Calculated properties

When V2OTeI2 (space group P4mm, #99) (at 8 GPa) is calculated with rev-vdW-DF2, the volume per atom is 19.8 Å³ per atom.
When B4N3P (space group Imm2, #44) is calculated with rSCAN, the electron band mass is 0.36 m₀.
When K2NiF4-type strontium orthotitanate is calculated with GGA-PBEsol, the heat of formation is -3.18 eV/atom. Experimentally, Sr2TiO4 (I4/mmm) has a formation enthalpy of -2309.2 kJ/mol (298 K).
We ran GFN1-xTB (tight binding) on Sn4PbGe5 (space group R3m, #160) (remark: without LO-TO splitting) and found that its ω_max(Γ) is 238 cm^-1.